{"compound": "amorphous In-Ga-Zn oxide (In:Ga:Zn = 3:1:1)", "system": "Ga atom (neighbours O at 1.84, 1.85 and 1.92 Å; nearest metal In at 2.98 Å; 1.63 Å from the defect) with the most spin in its sphere at an O vacancy with one H 2.9 Å away (charge 0; as H on metal; the missing O was bonded to 2 In, 1 Ga and 1 Zn; the metals nearest to the vacant site are Ga at 1.6 Å, In at 2.2 Å, In at 2.3 Å, Zn at 2.4 Å and Ga at 3.2 Å)", "method": "r²SCAN", "remark": "not checked against measurements; a learned potential made the glass; the structure isn't a minimum in HSE06; it may ionize in a larger cell; this method's Ga and In couplings were 30 to 70% too small in two measured radicals; the isotropic part lacks core polarization; this form is never the stable one in HSE06", "⁶⁹Ga isotropic hyperfine coupling constant [MHz]": 2487, "⁶⁹Ga principal hyperfine coupling (smallest in magnitude) [MHz]": 2415, "gallium-69 principal hyperfine parameter A of intermediate magnitude [MHz]": 2418, "gallium-69 principal hyperfine parameter A of largest magnitude [MHz]": 2629}
{"compound": "aqueous equilibrium [As(C3H2O4)(OH)4]⁻ ⇌ [AsO2(C3H2O4)(OH)]²⁻ + H2O + H⁺", "system": "ligand, in any protonation state: malonate", "method": "ωB97M-V/SMD//B3LYP-D4 with 12 explicit outer waters", "remark": "this method missed its lab check; the method's mean absolute error on like measurements is 1.6 log units", "acid dissociation constant (pKa) at 25 °C": 7.1, "standard free energy of reaction (ΔG°_r, 25 °C) [kJ mol⁻¹]": 40.6}
{"compound": "H at an interstitial site near the interface between (1-100)-oriented 4H-SiC and its SiO2 overlayer", "system": "d = 1.7 Å from interface 1 into a-SiO2, bonding: 1 O (q = +1), 1 O (q = -1)", "method": "TASK", "remark": "one site in one model; its rebonding leaves an atom further out short of a bond; involves a charge that breaks a bond of the interface's own; the H stays a proton, with its electrons on the stack's own atoms; the same calculation in HSE06 missed its lab check", "defect level (+1/0) above EV of 4H-SiC [eV]": 0.43, "defect level (0/-1) above EV of 4H-SiC [eV]": 1.60}
{"compound": "Ir(111)-(2×2)-O (θ = 1/4, fcc sites)", "system": "S atom (in OS; bonded to O, and to O and Ir of the surface) of reacted SOCl2 (split into ClOS (on Ir and O) and Cl (on Ir)), adsorption density 0.98 nm⁻²", "method": "PBEsol ΔSCF on r²SCAN+rVV10 geometries", "remark": "other products may be lower", "S 2p3/2 binding energy (referenced to the Fermi level, calibrated to one measured line) [eV]": 165.28}
{"compound": "gaseous GeH(NMe2)", "system": "name: (dimethylamido)hydridogermanium", "method": "binary-encounter-Bethe (BEB) theory on G0W0 levels//ωB97X-D3(BJ)", "remark": "not checked against measurements", "Maxwellian EII rate coefficient at kT_e = 2 eV [m³/s]": 6.1e-16, "Maxwellian EII rate coefficient at kT_e = 3 eV [m³/s]": 4e-15, "Maxwellian EII rate coefficient at kT_e = 5 eV [m³/s]": 2.2e-14, "Maxwellian EII rate coefficient at kT_e = 10 eV [m³/s]": 1e-13}
{"compound": "normal spinel MgAl2O4", "system": "sulfur dopant on an oxygen site", "method": "r²SCAN with HSE06 band edges", "remark": "a further charge may be stable", "highest stable charge state [e]": 4, "minimum stable charge state [e]": 0.00}
{"compound": "a-Ga-Zn-O (cation ratio Ga:Zn = 2:1)", "system": "O atom (bonded to 3 Ga; 2.75 Å from the defect) at interstitial H (charge -1; as H on metal; nearest metals Ga at 1.5 Å, Ga at 2.5 Å, Ga at 2.8 Å, Ga at 3.0 Å and Ga at 3.1 Å)", "method": "r²SCAN", "remark": "not checked against measurements; a learned potential made the glass; usually not the lowest form at this charge; without the cell's charged background, about 0.2 eV higher per unit of positive charge; with the core hole its sign may differ", "initial-state O 1s binding energy relative to the average for oxygen in the defect-free film [eV]": -0.02, "O 1s binding energy shift in the initial-state approximation, relative to the same atom without the defect [eV]": 0.03}
{"compound": "HCl-treated α-cristobalite SiO2(101), 4.9 single silanols and 2.5 added HCl per nm²", "system": "one impact of a neutral 25 eV Ar atom, incident along the normal, aimed at a point 0.1 Å from the highest Si atom, on a line that passes 1.16 Å from H 0.5 Å above the top and 0.81 Å from O 0.1 Å below the top, slab at 0 K, depths below the host's highest atom, negative above it", "method": "r²SCAN molecular dynamics", "remark": "the total energy wasn't well conserved; one trajectory, not a mean", "ΔE_pot at 1.2 fs [eV]": -0.01, "ΔE_pot at 7.1 fs [eV]": 0.02, "ΔE_pot at 13 fs [eV]": 0.25, "ΔE_pot at 19 fs [eV]": 1.63, "ΔE_pot at 26.3 fs [eV]": 6.77, "ΔE_pot at 27.6 fs [eV]": 7.08}